{"compound": "Ra-Zn-Ga compound Ra3Zn2Ga", "space_group": "C2/c", "method": "r²SCAN", "density [g/cm³]": 6.54, "energy above competing phases [meV/atom]": 20, "cohesive energy [eV/atom]": 1.89, "states at Fermi level [per eV per atom]": 0.59}
{"compound": "Ga4As3P", "space_group": "P-43m", "method": "r²SCAN", "density [g/cm³]": 5.02, "energy above competing phases [meV/atom]": 5, "cohesive energy [eV/atom]": 3.38}
{"compound": "calcium copper zinc oxide (Ca7CuZn24O32)", "space_group": "P1", "method": "B3LYP", "density [g/cm³]": 4.71, "energy above competing phases [meV/atom]": 74}
{"compound": "tetradymite Bi2Te2S", "experiment": "density 7.3 g/cm³ (tetradymite, natural mineral)", "method": "vdW-DF-cx", "density [g/cm³]": 7.56, "energy above competing phases [meV/atom]": -13}
{"compound": "ZnZrN2", "space_group": "I41/amd", "method": "r2SCAN+rVV10", "density [g/cm³]": 6.68, "energy above competing phases [meV/atom]": 68, "cohesive energy [eV/atom]": 5.42}
{"compound": "bismuth indium selenide (Bi2In2Se5)", "space_group": "P3m1", "method": "r2SCAN+rVV10", "density [g/cm³]": 6.55, "energy above competing phases [meV/atom]": 13, "cohesive energy [eV/atom]": 3.19}
{"compound": "barium indium niobium oxide (Ba2InNbO6)", "space_group": "Fm-3m", "method": "r²SCAN", "density [g/cm³]": 6.70, "energy above competing phases [meV/atom]": -61, "cohesive energy [eV/atom]": 5.88}
{"compound": "TlTaS3", "space_group": "Pnma", "method": "r2SCAN+rVV10", "density [g/cm³]": 6.95, "energy above competing phases [meV/atom]": -37, "cohesive energy [eV/atom]": 4.91}
{"compound": "hafnium technetium oxide (Hf15TcO32)", "space_group": "Cm", "method": "r²SCAN", "density [g/cm³]": 11.46, "energy above competing phases [meV/atom]": 143, "cohesive energy [eV/atom]": 7.54}
{"compound": "NiGa7Mo8O32", "space_group": "Fmm2", "method": "r2SCAN+U", "density [g/cm³]": 5.94, "energy above competing phases [meV/atom]": 33}
{"compound": "potassium barium iodide (KBa2I5)", "space_group": "P21/c", "experiment": "KBa2I5 (P21/c): density 4.52 g/cm³ (single crystal, Eu-doped)", "method": "r2SCAN+rVV10", "density [g/cm³]": 4.58, "energy above competing phases [meV/atom]": 2, "cohesive energy [eV/atom]": 3.57}
{"compound": "barium manganese ruthenium oxide (BaMn2Ru4O11)", "space_group": "P63mc", "method": "r²SCAN", "density [g/cm³]": 6.74, "energy above competing phases [meV/atom]": 27, "cohesive energy [eV/atom]": 5.25, "states at Fermi level [per eV per atom]": 0.16}
{"compound": "Sc-Ag-In compound ScAg2In", "space_group": "Fm-3m", "method": "r²SCAN", "density [g/cm³]": 8.14, "energy above competing phases [meV/atom]": -34, "cohesive energy [eV/atom]": 3.37, "states at Fermi level [per eV per atom]": 0.38}
{"compound": "Nd-Ir compound Nd2Ir", "space_group": "Pnma", "method": "r²SCAN", "density [g/cm³]": 9.96, "energy above competing phases [meV/atom]": -3, "states at Fermi level [per eV per atom]": 0.72}
{"compound": "rock-salt CaO", "space_group": "Fm-3m", "system": "NSP calculation", "experiment": "CaO (Fm-3m): cohesive energy 1061 kJ/mol; CaO (lime, cubic, Fm-3m): density 3.4 g/cm³", "method": "r2SCAN+rVV10", "density [g/cm³]": 3.41, "cohesive energy [eV/atom]": 5.81}
{"compound": "lanthanum yttrium molybdenum oxide (LaY35Mo6O72)", "space_group": "P1", "method": "r²SCAN", "density [g/cm³]": 5.35, "energy above competing phases [meV/atom]": 4, "cohesive energy [eV/atom]": 6.94}
{"compound": "Mg-Ti-Co compound MgTi3Co4", "space_group": "R-3m", "method": "r²SCAN", "density [g/cm³]": 6.34, "energy above competing phases [meV/atom]": 9, "cohesive energy [eV/atom]": 4.63, "states at Fermi level [per eV per atom]": 0.33}
{"compound": "hafnium telluride (HfTe3)", "space_group": "P21/m", "method": "r2SCAN+rVV10", "density [g/cm³]": 8.00, "energy above competing phases [meV/atom]": 13, "cohesive energy [eV/atom]": 4.28, "states at Fermi level [per eV per atom]": 0.30}
{"compound": "NpSe2Br2", "space_group": "P-1", "method": "r2SCAN+rVV10", "density [g/cm³]": 5.93, "energy above competing phases [meV/atom]": 50, "cohesive energy [eV/atom]": 3.98}
{"compound": "nickel silicide (Ni3Si)", "space_group": "Pm-3m", "experiment": "density 7.857 g/cm³ (X-ray)", "method": "r²SCAN", "density [g/cm³]": 8.17, "energy above competing phases [meV/atom]": -20, "cohesive energy [eV/atom]": 5.08, "states at Fermi level [per eV per atom]": 0.51}
{"compound": "Ti-Ta-Mo compound Ti2TaMo2", "space_group": "I4/mmm", "method": "r²SCAN", "density [g/cm³]": 9.40, "energy above competing phases [meV/atom]": 53, "cohesive energy [eV/atom]": 5.80, "states at Fermi level [per eV per atom]": 1.01}
{"compound": "Cu2MoO7Se", "space_group": "P21/c", "experiment": "density 4.607 g/cm³ (calculated from unit cell, X-ray)", "method": "r2SCAN+U+rVV10", "density [g/cm³]": 4.69, "energy above competing phases [meV/atom]": 19}
{"compound": "Hg-Pb compound HgPb3", "space_group": "P4/mmm", "method": "r²SCAN", "density [g/cm³]": 11.61, "energy above competing phases [meV/atom]": 9, "cohesive energy [eV/atom]": 2.22, "states at Fermi level [per eV per atom]": 0.48}
{"compound": "Zr-Ni-Al compound ZrNiAl", "space_group": "P-62m", "method": "r2SCAN+rVV10", "density [g/cm³]": 6.22, "energy above competing phases [meV/atom]": -60, "cohesive energy [eV/atom]": 5.55, "states at Fermi level [per eV per atom]": 0.34}